First-principles data

According to DD-r2SCANH with spin-orbit coupling, calcite-type GaBO₃ (R3̄c, #167) has a DD-r2SCANH minimum direct gap minus fundamental gap of 0.00 eV.

According to DD-r2SCANH with spin-orbit coupling, Bi2CdS4 (C2/m) has a DD-r2SCANH minimum direct gap minus fundamental gap of 0.18 eV.

According to DD-r2SCANH with spin-orbit coupling, HgZn₃Te₄ (I4̄2m, #121) has a DD-r2SCANH minimum direct gap minus fundamental gap of 0.00 eV.

At the DD-r2SCANH with spin-orbit coupling level, NaLiCuP (Pmn2₁, #31) shows a DD-r2SCANH minimum direct gap minus fundamental gap of 0.17 eV.

At the DD-r2SCANH with spin-orbit coupling level, Ag₂CuPO₄ (P1, #1) shows a DD-r2SCANH minimum direct gap minus fundamental gap of 0.61 eV.

According to DD-r2SCANH, BeSiN2 (Pmc21) has a DD-r2SCANH minimum direct gap minus fundamental gap of 0.61 eV.

At the DD-r2SCANH with spin-orbit coupling level, Ca6BeTh6F30 (R-3) shows a DD-r2SCANH minimum direct gap minus fundamental gap of 0.04 eV.

According to DD-r2SCANH with spin-orbit coupling, SiPSe (Pnna, #52) has a DD-r2SCANH minimum direct gap minus fundamental gap of 0.23 eV.

According to DD-r2SCANH with spin-orbit coupling, NaScZr₂S₆ (P3̄1m, #162) has a DD-r2SCANH minimum direct gap minus fundamental gap of 0.65 eV.

According to DD-r2SCANH with spin-orbit coupling, SrCa₂GeS₄ (Pm, #6) has a DD-r2SCANH minimum direct gap minus fundamental gap of 0.00 eV.

At the DD-r2SCANH with spin-orbit coupling level, K₂CuVSe₄ (Fddd, #70) shows a DD-r2SCANH minimum direct gap minus fundamental gap of 0.30 eV.

According to DD-r2SCANH with spin-orbit coupling, CsCdThPSe₂ (Cmcm, #63) has a DD-r2SCANH minimum direct gap minus fundamental gap of 0.02 eV.

At the DD-r2SCANH with spin-orbit coupling level, PbGaF7 (P21) shows a DD-r2SCANH minimum direct gap minus fundamental gap of 0.04 eV.

According to DD-r2SCANH with spin-orbit coupling, BaSr₂Ca₂Si₂N₆ (C2/c, #15) has a DD-r2SCANH minimum direct gap minus fundamental gap of 0.12 eV.

At the DD-r2SCANH with spin-orbit coupling level, K₃SnPo₃ (P2₁/c, #14) shows a DD-r2SCANH minimum direct gap minus fundamental gap of 0.05 eV.

At the DD-r2SCANH with spin-orbit coupling level, SnGeSi₂ (I4̄2d, #122) shows a DD-r2SCANH minimum direct gap minus fundamental gap of 0.16 eV.